Simulation summary

[r2SCAN+U] CdAlO2 (space group R-3m): volume = 11.8 A^3/atom
[r2SCAN+rVV10] CsZr₂(AsO₄)₃ (space group R-3c): volume = 16.3 A^3/atom
[OFR2] TaNiPd (space group P4/nmm): volume = 14.2 A^3/atom
[DFT (r2SCAN)] Au2Zr5N4 (space group P-3m1): volume = 14.4 A^3/atom